[TASK] InAl3As2Sb2 (R3m, No. 160), neutral antimony-on-aluminum antisite (SbAl) (next to 1 As and 3 Sb), 32 atoms/cell: calculated widest DOS gap near the Fermi level EF = 0.242 eV, calculated occupied-unoccupied gap = 0.000 eV
[HSE06] CuBi3O6 (P2/m, No. 10), neutral interstitial lithium (Li_i), 40 atoms/cell (remark: doubtful): calculated widest DOS gap near the Fermi level EF = 1.387 eV
[HISS] NaCuS (P6_3/mmc, No. 194): calculated widest DOS gap near the Fermi level EF = 2.075 eV, calculated occupied-unoccupied gap = 2.075 eV
[HSE06] RbK3Ag2Sb2 (Pm), neutral Sb-on-Ag antisite, 32-atom cell (remark: doubtful): calculated widest DOS gap near the Fermi level EF = 0.381 eV